{"formula": "Ga3Co2RhZr3", "sg": "P-62m", "xc": "GGA-PBEsol", "lowest zone-centre optic mode frequency (negative when imaginary) [cm⁻¹]": 114.0}
{"formula": "CoCr2B2", "sg": "P4/mbm", "xc": "GGA-PBEsol", "lowest zone-centre optic mode frequency (negative when imaginary) [cm⁻¹]": 212.9}
{"formula": "Nb2WMo4", "sg": "Fmm2", "xc": "GGA-PBEsol", "lowest zone-centre optic mode frequency (negative when imaginary) [cm⁻¹]": 57.12}
{"formula": "NbS2H", "sg": "R3m", "xc": "DFT-LDA", "lowest zone-centre optic mode frequency (negative when imaginary) [cm⁻¹]": 259.8}
{"formula": "Bi2ZnF12", "sg": "P-1", "xc": "SevenNet-0+D3(BJ) (machine-learned potential)", "lowest zone-centre optic mode frequency (negative when imaginary) [cm⁻¹]": 56.84}
{"formula": "Co4NiAl3", "sg": "R3m", "xc": "PET-OMat-S (machine-learned potential)", "lowest zone-centre optic mode frequency (negative when imaginary) [cm⁻¹]": 63.11}
{"formula": "Ag2Mn2AsS6", "sg": "C2/m", "xc": "GGA-PBEsol", "remark": "not the ground state", "lowest zone-centre optic mode frequency (negative when imaginary) [cm⁻¹]": 14.05}
{"formula": "GaB4As5", "sg": "Imm2", "xc": "PET-OMat-S (machine-learned potential)", "lowest zone-centre optic mode frequency (negative when imaginary) [cm⁻¹]": 89.02}
{"formula": "ordered In0.8Ga0.2As", "sg": "I-4m2", "xc": "GGA-PBEsol", "lowest zone-centre optic mode frequency (negative when imaginary) [cm⁻¹]": 42.22}
{"formula": "V2ScB6", "sg": "P6/mmm", "xc": "GGA-PBEsol", "lowest zone-centre optic mode frequency (negative when imaginary) [cm⁻¹]": 287.5}
{"formula": "ordered Ta0.5Nb0.5C", "sg": "I41/amd", "xc": "GGA-PBEsol", "lowest zone-centre optic mode frequency (negative when imaginary) [cm⁻¹]": 156.4}
{"formula": "Cr2La2CSi2", "sg": "I4/mmm", "xc": "GGA-PBEsol", "lowest zone-centre optic mode frequency (negative when imaginary) [cm⁻¹]": 99.90}
{"formula": "NiFeHfSi2", "sg": "I-4m2", "xc": "PET-OMat-S (machine-learned potential)", "lowest zone-centre optic mode frequency (negative when imaginary) [cm⁻¹]": 125.6}
{"formula": "AlCo8", "sg": "I4/mmm", "xc": "PET-OMat-S (machine-learned potential)", "lowest zone-centre optic mode frequency (negative when imaginary) [cm⁻¹]": 156.4}
{"formula": "Zr4NiGe", "sg": "I422", "xc": "GGA-PBEsol", "lowest zone-centre optic mode frequency (negative when imaginary) [cm⁻¹]": 66.46}
{"formula": "CuV5", "sg": "Cmmm", "xc": "MACE-MPA-0 (machine-learned potential)", "lowest zone-centre optic mode frequency (negative when imaginary) [cm⁻¹]": 103.6}